We ran r2SCAN ΔSCF on a N_O center in bixbyite Y₂O₃ (charge -1, atom: Y with 1 N at 2.23 Å and 5 O at 2.26 to 2.38 Å, 2.2 Å from the defect) (remark: such values missed their lab check, which had only other elements) and found that its core-level Y 3d binding-energy shift (relative to the same site in the perfect crystal) is -0.90 eV, its core-level Y 3d binding-energy shift (relative to the mean over Y's sites in the perfect crystal) is -0.93 eV, its initial-state part of the Y 3d shift (relative to the same site in the perfect crystal) is -0.70 eV and its final-state (screening) part of the Y 3d shift (relative to the same site in the perfect crystal) is -0.20 eV.